Calculations on Cs2GeS4 (C2/m, no. 12) with r2SCAN+rVV10 yield a crystal density of 3.49 g/cc, an energy relative to competing phases of -9 meV/atom and a cohesive energy E_c of 3.57 eV per atom. When Cs2GeS4 (monoclinic) is measured, the density is 3.45 g/cm³ (calculated from lattice parameters, X-ray).

Calculations on KLi2Be3P3 (P21/m, no. 11) with DFT-r2SCAN yield a crystal density of 1.82 g/cc, an energy relative to competing phases of 28 meV/atom and a cohesive energy E_c of 3.45 eV per atom.

With DFT-r2SCAN, we obtain for KLiZnTe2 (I-4m2) a crystal density of 4.24 g/cc, an energy relative to competing phases of -11 meV/atom and a cohesive energy E_c of 2.70 eV per atom.

Calculations on Ba2Ca(BO3)2 (C2/m, no. 12) with r2SCAN+rVV10 yield a crystal density of 4.79 g/cc.